Calculated properties

formula; case; theory; remark; ¹⁷O quadrupolar coupling constant C_Q [MHz]
amorphous ternary oxide containing indium and gallium in a mole ratio of 3 to 1; "O atom (bonded to 1 In and 2 Ga; 2.94 Å from the defect) at an O vacancy (charge 0; the missing O was bonded to 3 In and 1 Ga; nearest metals Ga at 1.6 Å, In at 2.0 Å, In at 2.3 Å, In at 2.7 Å and Ga at 3.4 Å)"; HSE06 on r2SCAN geometries; "such values missed their lab check; a learned potential made the glass; it may ionize in a larger cell"; 5.57
In-Ga-Zn oxide (amorphous, 1:3:2 metal atomic ratio); O atom (bonded to 2 In and 1 Zn at 2.00 to 2.04 Å), pristine, quenched model 6; r2SCAN with semicore states; "such values missed their lab check; a learned potential made the glass"; 5.69
amorphous ternary oxide containing gallium and zinc in a mole ratio of 2 to 1; O atom (bonded to 2 Ga and 1 Zn at 1.83 to 1.96 Å), pristine, quenched model 6; r2SCAN with semicore states; "such values missed their lab check; a learned potential made the glass"; 5.28
amorphous In-Ga-Zn oxide (In:Ga:Zn = 1:4:1); "O atom (bonded to 2 Ga and 1 Zn; 2.78 Å from the defect) at an O vacancy (charge +2; the missing O was bonded to 3 Ga; nearest metals Ga at 2.4 Å, Ga at 2.7 Å, Ga at 2.9 Å, Ga at 3.3 Å and Ga at 3.5 Å)"; LAK on r2SCAN geometries; "such values missed their lab check; a learned potential made the glass; the sign means little, as η is near 1"; 3.85